In experiments on Co3(AsO4)2·8H2O (C2/m), the density is 3.09 g/cm³ (erythrite). r2SCAN+U+rVV10 predicts that cobalt bloom (Co₃(AsO₄)₂·8H₂O) has an E_hull of 0.0 meV per atom and a D_calc of 3.27 g/cm^3.

r²SCAN gives Y₆HfS₈ (Fm-3m, no. 225) a volume-specific absorption cross-section σ_abs/V of a small sphere in H₂O (400–700 nm) of 47 μm²/μm³ and a volume-specific absorption cross-section σ_abs/V of a small sphere in H₂O (700–1350 nm) of 7.7 μm²/μm³.

r2SCAN+rVV10 predicts that Sn₂SbAs (R3m, no. 160) has a volume-specific absorption cross-section σ_abs/V of a small sphere in H₂O (400–700 nm) of 7.9 μm²/μm³ and a volume-specific absorption cross-section σ_abs/V of a small sphere in H₂O (700–1350 nm) of 2.8 μm²/μm³.

r²SCAN predicts that WPt₄Cu (C2/m, no. 12) has an average imaginary part of the interband relative permittivity (800–2500 nm) of 53.

r²SCAN predicts that Au6GaBi (P4/mmm) has an ε2 at 0.5 eV excluding the intraband (Drude) term of 67, an ε2 at 0.75 eV excluding the intraband (Drude) term of 75, an ε2 at 1 eV excluding the intraband (Drude) term of 68, an ε2 at 1.25 eV excluding the intraband (Drude) term of 39, an ε2 at 1.5 eV excluding the intraband (Drude) term of 33 and an ε2 at 2 eV excluding the intraband (Drude) term of 20.

r²SCAN predicts that U3Pt4Ga2 (C2/m) has a magnetization M of 0.0 μB/atom.

r2SCAN+U predicts that CaTiMo(PO₄)₃ (R3c, no. 161) has a d ln μ/d ln V of the magnetic moment μ of 0.07 and a hydrostatic bulk modulus of 126 GPa.

r²SCAN gives Sc₂HfNbN₄ (P2/m, no. 10) a real permittivity ε′ at 633 nm of -9.1 and an Im(ε) at 633 nm of 5.4.

r2SCAN+U predicts that LaVF5 (C2/c) has a principal EFG component Vzz at the La site of -9.40 ×10²¹ V/m², a ηQ(La) of 0.28, a magnitude of e²qQ/h at the La site of 46.8 MHz, a maximum lanthanum nuclear quadrupole resonance (NQR) frequency of 9.96 MHz, a principal EFG component Vzz at the V site of -3.01 ×10²¹ V/m² and a ηQ(V) of 0.48.

r2SCAN+rVV10 gives C₁₂H₇Br₂N (P2₁, no. 4) a ⟨q_Bader⟩(C) of 0.05 e, a ⟨q_Bader⟩(H) of 0.13 e, a ⟨q_Bader⟩(N) of -1.34 e and a ⟨q_Bader⟩(Br) of -0.11 e.

r²SCAN gives Mg₃Rh₄Sn (P4/mmm, no. 123) a stiffness coefficient c11 of 265 GPa, a stiffness coefficient c12 of 76.4 GPa, a stiffness coefficient c13 of 98.3 GPa, a stiffness coefficient c33 of 236 GPa, a stiffness coefficient c44 of 90.8 GPa and a stiffness coefficient c66 of 68.4 GPa.

r²SCAN predicts that Ba₂Mn₂As₂O (C2/m, no. 12) has a principal EFG component Vzz at the O site of 2.98 ×10²¹ V/m², a ηQ(O) of 0.04, a magnitude of e²qQ/h at the O site of 1.84 MHz and a maximum oxygen nuclear quadrupole resonance (NQR) frequency of 0.553 MHz.